ZnPSe2S in C2/m (element: Zn) was studied in the filling of voids (r²SCAN), where its incorporated Zn content x (atoms/f.u.) equals 1.
Bi4BaLi2O12 in C2/m was studied in r²SCAN+rVV10, where its net magnetization equals 0.00 μ_B/atom.